Within PET-OMAD-S+D3(BJ) (machine-learned potential), K4BrCl3 in Imm2, orthorhombic is found to have a ΔEf of -2.0 eV atom⁻¹.
Within r2SCAN+D3(BJ), ZrPt2S2Se4 in P3m1, trigonal is found to have a ΔEf of -0.9 eV atom⁻¹.
Within optPBE-vdW, Zr2NbNi2 in Immm, orthorhombic is found to have a ΔEf of -0.2 eV atom⁻¹.
Rb2YScSe3S in Pm, monoclinic was studied in SevenNet-0 (machine-learned potential), where its ΔEf equals -1.7 eV atom⁻¹.